Pd3S8 (R-3, #148), H_{i}⁰, calculated in a cell of 33 atoms by DFT-PBEsol → density of states within about 0.4 eV of the Fermi level 0.487 states/eV per atom
Al5Ni3Ru3Ta (P4mm, #99), Fe_{Ru} (next to 8 Al, 1 Ni and 5 Ru), 1/12 substitution by DFT-PBEsol → density of states within about 0.4 eV of the Fermi level 0.565 states/eV per atom
Fe5Pt3 (Cmmm, #65), Ga_{Pt} (next to 8 Fe and 4 Pt), 1/12 substitution by DFT-PBEsol → density of states within about 0.4 eV of the Fermi level 0.972 states/eV per atom, spin polarisation near the Fermi level -34.41 %, net spin moment of the cell 57.05 μB, largest spin moment on one atom 2.747 μB
AlRu4Ti3 (Pmmm, #47) by DFT-PBEsol → density of states within about 0.4 eV of the Fermi level 0.414 states/eV per atom
TiPdNiAl (F-43m), neutral Ti vacancy, 32-atom cell by mBEEF → density of states within about 0.4 eV of the Fermi level 0.621 states/eV per atom
NiP4Pd7Y2 (C2, #5), intermediate defect pair by DFT-HSE06 → density of states within about 0.4 eV of the Fermi level 0.299 states/eV per atom
Cr3Ga2Mn (P4mm, #99), Cr_{Mn}⁰, calculated in a cell of 24 atoms by DFT-r2SCAN → density of states within about 0.4 eV of the Fermi level 0.715 states/eV per atom
CuSb3Sn2 (Cc, #9) by vdW-DF-cx → density of states within about 0.4 eV of the Fermi level 0.176 states/eV per atom
RuRh7Pt4 (P-3m1), Au substituting for Rh (site 4 of 4), 3.57% Au by HISS → density of states within about 0.4 eV of the Fermi level 0.890 states/eV per atom
Ca5Ir3O12 (P-62m), Sn substituting for Ir, 1 in 6 by DFT-HSE06 → density of states within about 0.4 eV of the Fermi level 0.205 states/eV per atom
AgAuCu2Sn2 (C2/c, #15) by DFT-r2SCAN → density of states within about 0.4 eV of the Fermi level 0.318 states/eV per atom
IrCuIn4 (Fmmm), Ni substituting for Cu, 1 in 4 by DFT-r2SCAN → density of states within about 0.4 eV of the Fermi level 0.463 states/eV per atom